Computed values

We ran r²SCAN+rVV10 on MgLi6Te4 (space group Fd-3m) and found that its electron band mass is 0.37 m₀.
We ran r²SCAN+rVV10 on AlHoTeO6 (space group P312) and found that its electron band mass is 0.54 m₀.